- F-terminated α-quartz SiO$_2$(0001) (9.7 F/nm²), etch step (*O)2SiF2 + HF(g) + H2O(g) → (*O)SiF3 + *OH + H2O(g) (HF breaking the Si-O back bond, with H2O as the proton's relay), supercell cross-section 1.44 nm²: HSE06-D3(BJ)//r2SCAN+rVV10 with a ωB97M-V cluster correction (remark: not checked against measurements) co-adsorption energy of the two reactant molecules (negative if bound) -0.73 eV, reaction energy from separated reactants to adsorbed products -0.51 eV